r2SCAN on HSE06 geometries run on monoclinic ZrO2 in P21/c, N on O's site next to Sc on Zr's site, charge +1, spin 1/2, on the O site with 3 Zr at a mean 2.09 Å, about C1 symmetry finished: integrated spin density summed over all N sites = 0.77 electrons, integrated spin density summed over all O sites = 0.22 electrons, integrated spin density summed over all Sc sites = -0.01 electrons, integrated spin density summed over all Zr sites = 0.02 electrons
ωB97M-V/SMD//B3LYP-D4 run on aqueous cleavage of the Si-Si bond of SiH(OSiH3)(SiH3)-SiH3 (a cluster model of silicon's native oxide) by water (helped by NH3), 3 additional explicit water molecules, 1 M etchant, associative mechanism (remark: this method missed its lab check; the change with temperature is unreliable) finished: Gibbs free energy of activation ΔG‡ at 80 °C for the greatest climb from the reactants or any previously reached minimum = 63.2 kJ/mol, log10 of the reaction rate per bond in 1/s from the Eyring equation at 80 °C with 1 M etchant = 3.5
r2SCAN+rVV10 run on cristobalite-like germanium diselenide in I-42d, Sr at the Ge position finished: number of unpaired electrons per defect of charge +2 = 0.0, number of unpaired electrons per defect of charge +1 = 1, number of unpaired electrons per defect of charge 0 = 0.0, number of unpaired electrons per defect of charge -2 = 0.0, local magnetic moment on the Sr atom in charge state +1, within its PAW sphere = 0.01 μB
r2SCAN meta-GGA run on amorphous In-Ga-Zn oxide (In:Ga:Zn = 2:1:3), In atom (neighbours O at 2.10, 2.16, 2.16, 2.45 and 2.47 Å; H at 1.83 Å; nearest metal Zn at 3.03 Å; 1.83 Å from the defect) at an O vacancy holding two H (charge 0; as two H on metals; the missing O was bonded to 4 In; nearest metals In at 2.2 Å, In at 2.3 Å, In at 2.4 Å, In at 2.8 Å and Zn at 3.0 Å) (remark: such values missed their lab check, which had only other elements; a learned potential made the glass) finished: quadrupole coupling constant C_Q of ¹¹⁵In = 218 MHz, quadrupole asymmetry parameter η = 0.74
r2SCAN+rVV10 run on (101) surface of α-cristobalite SiO2 with 4.9 Q³ silanols per nm², reaction Ge-O-H* + Sn(NMe2)4 → Ge-O-Sn(NMe2)3* + HNMe2 (next cycle's ligand exchange; following O-H* + GeCl4 → O-GeCl3* + HCl and then O-GeCl3* + H2O → O-GeCl2(OH)* + HCl and then O-GeCl2(OH)* + H2O → O-GeCl(OH)2* + HCl and then O-GeCl(OH)2* + H2O → O-Ge(OH)3* + HCl; the grafted Ge is bonded to one O of the surface), cell area 1.63 nm² finished: ZPE correction to the activation energy relative to the adsorbed state = -0.09 eV, ZPE correction to the TS energy (relative to separated reactants) = -0.08 eV, zero-point vibrational energy (ZPVE) correction to the adsorption energy prior to reaction = 0.02 eV, ZPE(separated products) − ZPE(separated reactants) = -0.01 eV
transition-state theory on rev-vdW-DF2//r2SCAN+rVV10 run on NH2/OH/NH-terminated a-Si2N2O (1.7, 3.4 and 3.4 groups/nm², respectively), etch step (*NH)2(*O)SiF + HF(g) + NH3(g) → (*NH)2SiF2 + *OH + NH3(g) (HF breaking the Si-O back bond, with NH3 as the proton's relay), Si center with initial d(Si–F) = 1.59 Å, d(Si–O) = 1.64 Å and d(Si–N) = 1.69, 1.71 Å, breaking the 1.64 Å bond, cell area 1.18 nm² (remark: r2SCAN+rVV10 missed its lab check on barriers; a proton is already shared or passed in the adsorbed state; its edge-sharing tetrahedra may be unusually reactive; one patch of a glass that a learned potential made; one site of one small amorphous model; the surface is metastable, as it has a lower form) finished: common logarithm of the rate coefficient in s⁻¹ for crossing the barrier from the adsorbed state at 25 °C = -9.4, common logarithm of the rate coefficient in s⁻¹ for crossing the barrier from the adsorbed state at 250 °C = -0.3, common logarithm of the rate coefficient in s⁻¹ for crossing the barrier from the adsorbed state at 600 °C = 4.5
a mean-field microkinetic model on r2SCAN+rVV10//rev-vdW-DF2 (worse than guessing on published processes) run on thermal ALD of CuAl on Al/Cu-terminated η2-CuAl(001) (axes b < c < a) from [Cu(iPr-amd)]2, then AlH(CH3)2, doses: 10 Pa for 2 s then 100 Pa for 10 s, with 5 s purges, iPr-amd: N,N'-diisopropylacetamidinate (remark: this model missed its lab check; growth from the precursor alone may be false; the precursor already loosens a ligand as it lands; the model has no sink for the precursor's carbon, so any that stays limits growth; the cycles deposit an excess of the co-reactant's metal, off the film's composition, with solid AlN favoured; the co-reactant alone keeps depositing its own metal) finished: net areal density of Al atoms added per cycle at 300 °C = 36000 atoms/nm², net areal density of Cu atoms added per cycle at 300 °C = 0.41 atoms/nm², net areal density of Al atoms added per cycle at 400 °C = 940000 atoms/nm², net areal density of Cu atoms added per cycle at 400 °C = 3.3 atoms/nm²
DD-r2SCAN run on CaF2 (calcium fluoride) in Fm-3m, F interstitial, net magnetization 0 μB (q = +1), 1 μB (q = 0) (remark: the spin is unsure; may be a broken-symmetry spin state) finished: donor level (+1/0) above Ev = 2.59 eV, donor level (+1/0) below Ec = 10.17 eV
r2SCAN+rVV10 run on atomic N adsorbed on AlN(0001) where three quarters of the top Al atoms bear OH and one quarter bear H2O, coverage 1.00 per nm², reacted: NH (with H from the surface, on O) (remark: not checked against measurements; the slab has an unscreened polarization field; the surface is metastable, as it has a lower form; other products may be lower) finished: E_ads for reactive adsorption from the gas phase (negative if exothermic) = -1.80 eV
HSE06 hybrid DFT run on O vacancy decorated with 2 H atoms in the interfacial region of orthorhombic Hf0.5Zr0.5O2(100) on amorphous SiO2, within non-crystalline SiO2, 0.6 Å from interface no. 1 (remark: one site in one model; not checked against measurements) finished: binding energy (positive if bound) relative to 2 separate atoms of interstitial H 2.8 Å into the amorphous SiO2 (Fermi level at the CBM of orthorhombic Hf0.5Zr0.5O2) = -1.31 eV
rev-vdW-DF2 run on an adlayer of CO on Al-terminated NiAl(100), 1.0 nm² cell (remark: at best metastable in rev-vdW-DF2; a forced packing, past saturation) finished: Φ(θ = 14.1 nm⁻²) = 5.84 eV, average Bader charge per adsorbate at a coverage of 14.1 nm⁻² = -0.70 e, Φ(θ = 16.1 nm⁻²) = 6.40 eV, average Bader charge per adsorbate at a coverage of 16.1 nm⁻² = -0.56 e
r2SCAN meta-GGA run on α-alumina in R-3c, Ge at the Al position adjacent to Zr at the Al position, charge -2, atom: Ge with 3 O at 2.03 to 2.04 Å and 1 Al at 2.48 Å, part of the defect finished: ground-state Bader charge of Ge = 0.28 e
HSE06 hybrid DFT run on HfO2 (hafnium oxide) in Pca2_1, C at the O position adjacent to Mg at the Hf position, charge +1, spin 1/2, on the O site with 3 Hf at a mean 2.10 Å, about C1 symmetry, nucleus: O with 1 Mg at 2.03 Å and 3 Hf at 2.14 to 2.22 Å, 3.21 Å from the atom with the most spin (remark: the electron may be partly the host's own) finished: p-orbital spin population in the atom's PAW sphere = 0.009 electrons
r2SCAN with a full core hole run on amorphous In-Ga-Zn oxide (In:Ga:Zn = 3:2:1), O atom (of a hydroxyl; neighbours Ga at 2.02 Å (which has 5 O), In at 2.17 Å (6 O), In at 2.21 Å (6 O); H at 0.994 Å; 0.99 Å from the defect) at interstitial H (charge +1; as a hydroxyl; nearest metals Ga at 2.4 Å, Ga at 2.6 Å, Ga at 2.6 Å, In at 2.6 Å and In at 2.9 Å), 1 eV broadening, energy scale calibrated to ZnO's measured peak (remark: not checked against measurements; a learned potential made the glass) finished: O K-edge absorption intensity at the top of peak 1 of 3 (as a cross section) = 0.97 Mb, O K-edge absorption cross section at the 2nd of 3 peaks = 0.95 Mb, maximum cross-section of the 3rd of 3 peaks in the O K-edge absorption spectrum = 0.97 Mb
DD-r2SCAN run on cubic indium phosphide in F-43m, P-on-In antisite defect, net magnetization 0 μB (q = +2), 1 μB (q = +1) (remark: such values missed their lab check) finished: photon energy of vertical emission on electron capture at charge +2, if radiative = 0.23 eV, vertical electron photoionization energy of the defect in charge state +1 = 1.09 eV, vertical optical emission energy, defect to valence band, charge +1 before capture = 0.39 eV, E_abs for hole photoemission to the valence band from q = +2 (vertical) = 1.25 eV
harmonic transition-state theory on optB88-vdW//rev-vdW-DF2 run on elementary step NH2N* + * → NH2* + N* on Ir(100) (remark: the same calculation in rev-vdW-DF2 missed its lab check on barriers) finished: log10(kf/s⁻¹) at 200 °C = 7.0, log10(kf/s⁻¹) at 300 °C = 7.9, log10(kf/s⁻¹) at 400 °C = 8.5, common logarithm of the rate constant of the back reaction in s⁻¹ per site, at 300 °C and unit coverages = -2.0
PW6B95-D3(BJ)//ωB97X-D3(BJ) run on the reactant complex of the gas-phase ligand exchange NiCl2 + Al(C2H5)3 → Ni(C2H5)Cl + Al(C2H5)2Cl, triplet (remark: not checked against measurements) finished: ΔH(298 K) relative to separated reactants = -46.5 kJ/mol
DD-RSH-CAM run on ordered In0.25Al0.75As in P-43m, Hf at the Al position, alloy with ordered site occupancies (remark: a further charge may be stable; this method missed its lab check) finished: max. stable charge state q = 1 e, minimum stable charge q_min = 0.00 e
HSE06 on r2SCAN geometries run on amorphous oxide with a metal composition of In:Ga:Zn = 2:1:2, In atom (bonded to 5 O at 2.03 to 2.21 Å), pristine structure from quench run 5 (remark: such values missed their lab check, which had only other elements; a learned potential made the glass) finished: quadrupole coupling constant C_Q of ¹¹⁵In = 236 MHz
rev-vdW-DF2 run on reaction cyclo[CCCCHCHCH]* → CCHCHCHCC* on Si-terminated tetragonal WSi2(112) precovered with 14.5 Si per nm², supercell area of 1.24 nm² (remark: not checked against measurements; the surface itself rearranges; the layer rearranges into a lower form than its reference; the layer rearranges into a higher form than its reference, and a lower one may exist; the search may have missed a lower arrangement of the layer) finished: reaction energy at infinite separation of the adsorbed species = 1.19 eV
r2SCAN meta-GGA run on TiC (titanium carbide) in Fm-3m, I bound to the Ti vacancy, I adjacent to 6 C, relative to the defect-free crystal and gas-phase I2, pure Ti as reservoir for the removed Ti (remark: not checked against measurements) finished: heat of solution without zero-point correction = 10.32 eV, dissolution energy including zero-point vibrational energy = 10.34 eV
a mean-field microkinetic model on optB88-vdW//rev-vdW-DF2 (worse than guessing on published processes) run on thermal ALD of MoSi2 on Si-terminated hexagonal MoSi2(10-11) from Mo(C6H6)2, then SiH2I2, doses: 10 Pa for 2 s then 100 Pa for 10 s, with 5 s purges (remark: this model missed its lab check; the model has no sink for the precursor's carbon, so any that stays limits growth; some by-products' volatility is assumed; saturation is unsure, as dense layers rebuild the surface; no growth of MoSi2, with solid SiC favoured; that may be false, as this functional puts deposition too far uphill; not yet steady; the lack of growth may be false, as a ligand can't leave in the model) finished: net areal density of Mo atoms added per cycle at 300 °C = 0.012 atoms/nm², net areal density of Si atoms added per cycle at 300 °C = 0.025 atoms/nm²
r2SCAN-D4//ωB97X-D3(BJ) run on gas-phase ligand-exchange reaction Ni(CH2CHCH2)2 + GeH4 → NiH(CH2CHCH2) + GeH3CH2CHCH2 (remark: not checked against measurements; the saddle lies below the separated products) finished: activation enthalpy ΔH‡ at 298 K for the singlet pathway from isolated reactants = 62.8 kJ/mol
PBEsol + harmonic transition-state theory on rescaled r2SCAN geometries and vibrations run on Ni2Al3 intermetallic in P-3m1, interstitial Br diffusion, resting configuration: Br substituting for Ni, displaced Ni atom pushed off its site, minimum-diffusivity direction [001] (remark: not checked against measurements; the lowest interstitial has a host atom off its site, which may take a high barrier to reach; one saddle of the network is mostly a move of host atoms, with an assumed prefactor; most of the impurity would be trapped at vacancies, so a measured diffusivity would be lower; reaching this path from the most stable site may cost more) finished: log10 of the diffusion coefficient in m²/s at 100 °C = -40.8, log10 of the diffusion coefficient in m²/s at 400 °C = -25.2, log10 of the diffusion coefficient in m²/s at 800 °C = -18.0, apparent activation energy of the diffusion coefficient at 400 °C = 2.58 eV, log10 of the diffusion pre-exponential factor D0 (m²/s) at 400 °C = -5.9
r2SCAN meta-GGA run on TiSi2 (titanium disilicide) in Fddd, Ir at the Si position finished: partial charge on iridium from Bader analysis = -1.49 e, Ir site moment, m(Ir) = 0 μB, defect relaxation volume = 3.9 Å³, d_min(Ir-Si) = 2.52 angstrom, d_min(Ir-Ti) = 2.59 angstrom
HSE06 hybrid DFT run on B4 zinc oxide, Na at the Zn position adjacent to a missing O atom, charge 0, spin 1/2, about Cs symmetry, nucleus: O with 4 Zn at 1.94 to 2.00 Å, 1.94 Å from the atom with the most spin, mean of 2 alike (remark: this charge is never the stable one) finished: ¹⁷O A_iso = -17.8 MHz, ¹⁷O anisotropic hfi parameter (A∥ − a)/2 = -3.48 MHz, ¹⁷O quadrupole coupling constant = -0.98 MHz, η = 0.30, net spin within the atom's Voronoi cell = 0.023 electrons, local s-channel spin population (PAW-sphere projection) = 0.002 electrons
r2SCAN on HSE06 geometries run on 4H-SiC in P63mc, As on Si's site next to B on C's site, 4H polytype, charge +1, spin 1/2, on the quasi-cubic site of C and the quasi-cubic site of Si, about C1 symmetry (remark: probably depends on the cell's size) finished: integrated spin density summed over all As sites = 0.00 electrons, integrated spin density summed over all B sites = 0.25 electrons, integrated spin density summed over all C sites = 0.63 electrons, integrated spin density summed over all Si sites = 0.13 electrons
RPBE on rescaled r2SCAN geometries run on IrSi in Pnma, Ar migration by the interstitial mechanism, on the way Ar takes a site of Si and pushes that atom out (remark: not checked against measurements; the small cell strains the interstitial, raising its energy; the small cell strains the saddle, raising its energy; a lower path may have been missed) finished: migration barrier for 3D diffusion without ZPE correction = 3.01 eV, migration energy Em for three-dimensional diffusion including r2SCAN ZPE = 3.00 eV
PBEsol on HSE06 geometries run on anatase TiO2 in I41/amd, Cr on Ti's site, charge -1, spin 3/2, about D2d symmetry, nucleus: Cr with 6 O at 1.97 to 1.98 Å, part of the defect and with the most spin finished: net spin within the atom's Voronoi cell = 2.611 electrons
r2SCAN on HSE06 geometries run on zircon-type hafnium silicate, Al at the Si position adjacent to H at an interstitial site, charge +1, spin 1/2, about C1 symmetry, nucleus: O with 1 Al at 1.81 Å and 2 Hf at 2.20 to 2.33 Å, with the most spin (remark: in a test radical the isotropic part was over 25% off the all-electron value) finished: ¹⁷O A_iso = -82.0 MHz, ¹⁷O anisotropic hfi parameter (A∥ − a)/2 = -102 MHz
r2SCAN+rVV10 run on W(CO)6 adsorbed on GaN(0001) with NH2 on 3/4 of the top Ga atoms and NH3 on the remaining 1/4, molecular adsorption, coverage 0.95 nm⁻² (remark: not checked against measurements; the slab has an unscreened polarization field) finished: E_ads (negative for stable adsorption) = -0.48 eV
LAK on r2SCAN geometries run on amorphous oxide of In and Zn in the atomic ratio 1:2, O atom (bonded to 1 In and 3 Zn; 3.64 Å from the defect) at interstitial H (charge -1; as H on metal; nearest metals Zn at 1.8 Å, In at 2.0 Å, In at 2.1 Å, Zn at 2.9 Å and Zn at 2.9 Å) (remark: such values missed their lab check; a learned potential made the glass; usually not the lowest form at this charge; includes a lasting rearrangement of the glass; the sign means little, as η is near 1) finished: ¹⁷O quadrupole coupling C_Q (eQV_zz/h) = -2.09 MHz